Compound & Symmetry & Functional & Result \\
\hline
HfMo$_{3}$Fe$_{8}$ & P3m1 & r2SCAN & Hf local moment -0.28 μB \\
Co$_{3}$(BO$_{3}$)(PO$_{4}$) & Cm & r²SCAN+U & shear modulus μ 46.0 GPa; elastic modulus (E) 121 GPa; Poisson's coefficient ν 0.31; theoretical density 4.14 g cm⁻³; bulk modulus (K) 108 GPa; universal anisotropy index A^U 0.34 \\